Computed values

formula	system	method	remark	offset of the highest occupied level from that of the polar Pca2_1 film, aligned at the anions [eV]	CBO with respect to the polar Pca21 film, aligned at the anions [eV]
tetragonal (P42/nmc) Hf0.5Zr0.5O2 with Er on 6.25% of the cation sites and compensating vacancies on 1.56% of the O sites	clamped to the polar phase's (111) plane at -2% biaxial strain, in its own lowest orientation, one quasi-random Hf15Zr15Er2O63 cell	HSE06 on r²SCAN+rVV10 geometries	not checked against measurements; the tetragonal cell is distorted, and is tetragonal only on average; 4f levels left out	-0.10	0.84